Q: What does r²SCAN+rVV10 give for bis(1-dimethylamino-2-propoxo)nickel adsorbed on hydroxylated α-Al2O3(0001), with 15.3 bridging OH per nm² (associative (non-dissociative) adsorption at 0.73 nm⁻²) (remark: not checked against measurements)?
A: The adsorption energy, defined as E(adsorbate/surface) − E(surface) − E(free adsorbate) is -1.35 eV.

Q: What does r²SCAN give for He interstitial at the (111) coherent twin boundary in cubic Cd1 Te1 [F-43m, no. 216] (ortho-twin, in the 0 charge state)?
A: The QTAIM charge of He at the energetically most favorable site in the fault is -0.05 e, the d_min(He–X) at the minimum-energy site in the fault, X = any neighbouring atom is 2.985 angstrom, the Bader charge on He in the bulk-like region far from the fault is -0.05 e, the distance between He and its closest neighboring atom, far from the fault is 2.889 angstrom and the relaxation volume at a bulk-like site far from the fault plane is 3.8 Å^3.

Q: What does B3LYP-D4/C-PCM give for the third transition state for In–P bond cleavage in In(OH)2(H2O)-PH2 (InP cluster model) by HF in water (no further explicit waters, etchant at 1 mol/L, a path on which the metal first binds the new group; at this point: In-P breaks)?
A: The length of the In–P bond to the leaving group is 3.660 angstrom and the imaginary frequency (absolute value) is 100 1/cm.

Q: What does transition-state theory on ωB97M-V//r²SCAN+rVV10 give for the reaction H2(g) + Cl* → H* + HCl(g) (exchange with a surface group; the two bonds swap partners) at a surface Ge atom on Ge(001)-(2×1)-Cl surface (2.56 nm² simulation cell) (remark: not checked against measurements)?
A: The log₁₀ of the rate of crossing the barrier from the gas, per free site, in s⁻¹, at p = 1 Torr and T = 300 °C is -11.3, the log₁₀ of the rate of crossing the barrier from the gas, per free site, in s⁻¹, at p = 1 Torr and T = 400 °C is -8.9 and the log₁₀ of the rate of crossing the barrier from the gas, per free site, in s⁻¹, at p = 1 Torr and T = 500 °C is -7.2.

Task: estimate the r²SCAN+rVV10//rev-vdW-DF2 result for the reaction CH3NH2* → CH3NH* + H* on Ru(0001) (remark: the same calculation in rev-vdW-DF2 missed its lab check).
Answer: reaction barrier measured from the adsorbed reactant 1.21 eV and transition-state energy referenced to the vapor-phase reactant -0.31 eV

Task: estimate the r²SCAN molecular dynamics result for one impact of a neutral 25 eV F atom on pristine molybdenum (110) surface (impact along the surface normal, target point offset 0.1 Å from the highest Mo, initial lateral distances 0.10 Å to top Mo and 1.47 Å to subsurface Mo (2.1 Å deep), substrate temperature 0 K, depths referenced to the highest host atom, positive inward) (remark: one trajectory, not a mean).
Answer: slab KE at t = 65 fs 5.32 eV and slab KE at t = 275.5 fs 4.71 eV

Task: estimate the rev-vdW-DF2//r²SCAN+rVV10 result for Mo(CO)6 adsorbed on bare Pt(111) (1.07 nm² cell) (remark: this method missed its lab check on desorption; a lower, reacted state exists; its electronic state is in doubt).
Answer: non-dissociative adsorption energy (negative if bound) -2.25 eV

Q: What does ωB97M-V//r²SCAN+rVV10 give for the reaction SiMe3(NMe2) → SiMe3* + NMe2* (opening one of the surface's Si-O bonds; SiMe3(NMe2) = (dimethylamino)trimethylsilane) on Si-CH3-terminated amorphous SiO2 (4.1 groups per nm²) (1.45 nm² periodic slab model) (remark: r2SCAN+rVV10 missed its lab check on barriers; a higher saddle may lie on the way; an unconfirmed saddle; may include the release of crowding strain; one patch of a glass that a learned potential made; the slab may have a lower form)?
A: The transition-state energy relative to the adsorbed state is 1.42 eV and the transition-state energy referenced to the reactants at infinite separation is 0.73 eV.

Task: estimate the scalar-relativistic LDA result for an isolated pair of neutral C and Sn atoms (lowest electronic state found, spin-unrestricted) (remark: unlike r2SCAN's).
Answer: N_α − N_β at R = 1.6 Å 0.00

Q: What does HSE06 (relaxed in HSE06) give for a +2 charged peroxide defect (self-trapped holes) in amorphous indium gallium zinc oxide (In:Ga:Zn = 10:1:1) (localized within a few Å of an O site at the valence band maximum, originally coordinated by one Zn (1.99 Å) and two In (2.00, 2.05 Å)) (remark: a learned potential made the glass; not checked against measurements, and a related check on crystals missed; one site in one model; includes a lasting rearrangement of the glass; a lower form of another sort isn't counted)?
A: The transition level ε(+1/+2) measured down from the CBM is 0.96 eV and the transition level ε(+1/+2) measured from the VBM is 1.22 eV.

Q: What does ωB97M-V//PBE0-D3(BJ) give for gaseous Pt(iPrCp)2?
A: The spin multiplicity of the lowest-energy spin state is 1.

Q: What does B3LYP-D4/C-PCM give for the intermediate in the aqueous cleavage of the B-O bond of [B(OH)2F-OSiH3]⁻ (a cluster model of borosilicate glass) by H3PO4 (3 further explicit waters, etchant at 1 mol/L, dissociative path; at this point: with the bond broken and nothing in its place)?
A: The length of the B–O bond to the leaving group is 5.689 angstrom.

Q: What does PBEsol on r²SCAN geometries give for Mo_i in trigonal C1 Ta2 [P-3m1, no. 164] (remark: not checked against measurements)?
A: The Mo defect formation energy (reference: elemental bulk Mo) is 7.24 eV.

Task: estimate the DD-RSH-CAM result for F_i in C-type Dy2O3 (remark: a lower state may be missing; a charge may not be stable; a further charge may be stable; this method missed its lab check).
Answer: upper limit of the stable charge-state range 1 e

Q: What does GGA-PBEsol give for the band of the bend of SiH bonded to three Si (2 modes per cell) at the reacting site after the step Si2H6(g) → Si2H5* + H* (at the two atoms of one dimer (bare Si and bare Si)) on Si(001)-(2×1) surface terminated with hydrogen except at the reaction site (slab model with a cell area of 2.4 nm²) (remark: not checked against measurements; the product may have lower forms; rough, from few k-points)?
A: The infrared intensity per cell, sum of the two in-plane polarizations is 590 km/mol.

Task: estimate the r²SCAN result for tin on the tantalum sublattice at the γ_us configuration for (110) slip by 1/2[1-11] in cubic Ta [Im-3m, no. 229] (remark: not checked against measurements).
Answer: E_seg at the site nearest the fault plane, negative for binding -0.050 eV and change in fault energy per 1% of sites, estimated for a dilute random solid solution 8.0 mJ/m²

Q: What does r²SCAN give for an O vacancy holding one H (charge 0; as H on metal; the missing O was bonded to 1 Ga and 2 Zn; nearest metals Ga at 1.8 Å, Zn at 2.1 Å, Zn at 2.7 Å, Zn at 2.8 Å and Zn at 3.7 Å) in non-crystalline In–Ga–Zn oxide with [In]:[Ga]:[Zn] = 1:1:2 (remark: not checked against measurements; a learned potential made the glass; it may ionize in a larger cell; this form is never the stable one in HSE06)?
A: The standard deviation of the full EPR spectrum due to In, Ga and H hyperfine splittings is 24.1 mT, the overall ESR hyperfine broadening from In, Ga and H nuclei (standard deviation σ, single dominant nucleus excluded) is 19.8 mT and the spin-density participation ratio normalised to a cell of about 160 atoms is 0.065.

Q: What does PBEsol on r²SCAN+rVV10 geometries give for B1 MgO ((111) film clamped to the lattice of NbN, space group R-3m, pseudocubic axes a ≤ b ≤ c) (remark: this method missed its lab check)?
A: The high-frequency dielectric constant along a is 3.29, the electronic dielectric constant ε_∞ along b is 3.29 and the c-axis electronic dielectric constant is 3.29.

Q: What does ωB97M-V/C-PCM//B3LYP-D4 give for Si–N bond cleavage in the silicon nitride cluster model Si(NH2)3-NH2 by HF with acetic acid in aqueous solution (3 additional explicit water molecules, 1 M preassociated etchant, associative pathway) (remark: this method missed its lab check; the change with temperature is unreliable; ωB97M-V's Si-N barriers are far below those from measured etch rates)?
A: The per-bond log10 TST rate (rate in s⁻¹) for 1 M preassociated etchant at T = 80 °C is 6.4.

Q: What does r²SCAN give for the coherent (111) twin boundary in cubic B1 N1 [F-43m, no. 216] (rotation twin, p = 10×10²⁰ cm⁻³) (remark: not checked against measurements)?
A: The fault energy per unit area is 92.5 mJ/m².

Task: estimate the r²SCAN result for Ge_Ni in orthorhombic Ni2 Si1 [Pnma, no. 62] (Ni site, Wyckoff 4c, nearest neighbor Si, d_NN = 2.29 Å) (remark: not checked against measurements).
Answer: E_f − E_f,min for Ge sites, Ni-rich limit bounded by zero native defect formation energy 3.61 eV, E_f − E_f,min for Ge sites, Si-rich limit bounded by zero native defect formation energy 0.25 eV and formation energy above that of the most favorable Ge site, for chemical potentials at the middle of their allowed range 1.93 eV

Q: What does RPBE on r²SCAN+rVV10 geometries give for a single Pb atom on freestanding graphene with a double vacancy (remark: not checked against measurements; the highest hop lies on one face, not in the crossing; leaving the opening costs more)?
A: The ΔE‡ for passage through the sheet from the most stable site is 0.84 eV.

Task: estimate the r²SCAN-D4//PBE0-D3(BJ) result for the gas-phase reaction AsH2(tBu) → AsH + isobutane (remark: not checked against measurements; the products need a change of spin).
Answer: one-step enthalpy of the transition state relative to the reactants at 298 K 195.9 kJ mol⁻¹

Q: What does r²SCAN give for an O atom (bonded to 4 Ga; 3.09 Å from the defect) at an O vacancy holding one H (charge -1; as H on metal; the missing O was bonded to 3 Ga; nearest metals Ga at 1.7 Å, Ga at 1.8 Å, Ga at 2.5 Å, Ga at 3.0 Å and Ga at 3.7 Å) in non-crystalline Ga2O3 (remark: not checked against measurements; a learned potential made the glass; metals trap two of the electrons, and in HSE06 such forms are almost never as stable as charge +1; without the cell's charged background, about 0.2 eV higher per unit of positive charge; with the core hole its sign may differ)?
A: The initial-state O 1s core-level shift (CLS) from the mean O binding energy in the defect-free film is 0.05 eV and the defect-induced initial-state shift in the O 1s binding energy of the same atom is -0.03 eV.